Calculated properties

Within DFT (PBE), a (0 0 1)-oriented surface of rock-salt NTi in No. 225 (10.5-Å-thick slab) (remark: doubtful: it includes the strain energy of another functional's geometry) is found to have an E_surf of 1.14 J m-2.
Within DFT (PBE), a (0001)-oriented surface of rhombohedral GaInO3 in No. 148 (19.1-Å-thick slab) is found to have an E_surf of 1.00 J m-2.
A (11-20)-oriented surface of rhombohedral ordered Ga0.5Al0.5P in No. 160 (7.7-Å-thick slab) was studied in PW91 (remark: doubtful: it includes the strain energy of another functional's geometry), where its E_surf equals 0.83 J m-2.
Within DFT (PBE), a (11-20)-oriented surface of trigonal AsGaInN in No. 156 (5.6-Å-thick slab) is found to have an E_surf of 0.07 J m-2.
A (1 0 0)-oriented surface of orthorhombic O4RuTa in No. 65 (12.8-Å-thick slab) was studied in DFT (PBE) (remark: doubtful: it includes the strain energy of another functional's geometry), where its E_surf equals 1.21 J m-2.
A (1 1 0)-oriented surface of rock-salt PbSe in No. 225 (11.0-Å-thick slab) was studied in PET-MAD-S 1.6 (machine-learned potential), where its E_surf equals 0.48 J m-2.
Within PBE+D3, a (0001)-oriented surface of β-N4Si3 (7.2-Å-thick slab) (remark: doubtful: it includes the strain energy of another functional's geometry) is found to have an E_surf of 3.03 J m-2. In the lab, N4Si3 (phase not stated) shows a mean surface energy of 1.8 J/m² (clean powder surface).
Within r2SCAN meta-GGA, a (0 0 1)-oriented surface of orthorhombic MoSi6W2 in No. 21 (19.9-Å-thick slab) (remark: doubtful: it includes the strain energy of another functional's geometry) is found to have an E_surf of 2.12 J m-2.
Within DFT (PBEsol), a (1 0 0)-oriented surface of tetragonal O2Zr (7.2-Å-thick slab) is found to have an E_surf of 1.11 J m-2. As measured, O2Zr (tetragonal, P42/nmc) has a mean surface energy of 0.9 J/m² (nanostructure, surface enthalpy, nanocrystalline samples, area from XRD crystallite size, oxide melt solution calorimetry).
Within DFT (PBEsol), a (1 1 0)-oriented surface of half-Heusler MgPtSb (6.7-Å-thick slab) (remark: doubtful: it includes the strain energy of another functional's geometry) is found to have an E_surf of 1.15 J m-2.
Within r2SCAN meta-GGA, a (10-10)-oriented surface of rhombohedral Ag4Sb2Sr in No. 166 (6.8-Å-thick slab) is found to have an E_surf of 0.87 J m-2.
Within DFT (PBEsol), a (0 1 0)-oriented surface of orthorhombic AgBiIn in No. 44 (6.3-Å-thick slab) is found to have an E_surf of 0.58 J m-2.
The (001) surface of PdSbTe in P213 (13.3 Å film) was studied in r2SCAN meta-GGA (remark: doubtful: it includes the strain energy of another functional's geometry), where its E_surf equals 0.45 J m-2.
A (1 0 0)-oriented surface of tetragonal O4SZn in No. 82 (10.0-Å-thick slab) was studied in DFT (PBE), where its E_surf equals 0.35 J m-2.
Within MS2, a (1 1 0)-oriented surface of GeS2-II (9.8-Å-thick slab) (remark: doubtful: it includes the strain energy of another functional's geometry) is found to have an E_surf of 0.59 J m-2.
Within DFT (PBEsol), a (0 0 1)-oriented surface of cubic GaMo4S8 (9.7-Å-thick slab) is found to have an E_surf of 0.53 J m-2.
Within rev-vdW-DF2, a (0 1 0)-oriented surface of orthorhombic HfNTi in No. 65 (11.2-Å-thick slab) (remark: doubtful: it includes the strain energy of another functional's geometry) is found to have an E_surf of 2.92 J m-2.
A (0 1 0)-oriented surface of orthorhombic ordered Zr0.5Ti0.5N in No. 59 (8.8-Å-thick slab) was studied in r²SCAN+rVV10 (remark: doubtful: it includes the strain energy of another functional's geometry), where its E_surf equals 1.75 J m-2.
The (0001) surface of alpha-Al2O3 in R-3c (8.7 Å film) was studied in SevenNet-l3i5 (machine-learned potential), where its E_surf equals 1.54 J m-2. Experiment gives Al2O3 (R-3c) a mean surface energy of 1 J/m² (from equilibrium with liquid nickel, sessile drop).
Within PET-OMat-S (machine-learned potential), a (0 0 1)-oriented surface of tetragonal GeLi in No. 141 (5.7-Å-thick slab) is found to have an E_surf of 0.42 J m-2.
The (100) surface of HfZrS4 in I-4m2 (7.6 Å film) was studied in MACE-MPA-0 (machine-learned potential), where its E_surf equals 0.33 J m-2.
Within r2SCAN meta-GGA, a (11-20)-oriented surface of w-BN (3.8-Å-thick slab) (remark: doubtful: it includes the strain energy of another functional's geometry) is found to have an E_surf of 2.69 J m-2.
Within r2SCAN meta-GGA, the (11-20) surface of MnZn4Se5 in R3m (8.2 Å film) is found to have an E_surf of 0.42 J m-2.
A (0 0 1)-oriented surface of C49 Si2Ti in No. 63 (3.6-Å-thick slab) was studied in DFT-LDA (remark: doubtful: it includes the strain energy of another functional's geometry), where its E_surf equals 2.05 J m-2.